Calculations on RbK2Sn2Cl7 in Imm2 with r2SCAN+rVV10 yield an energy of formation of -1.72 eV per atom.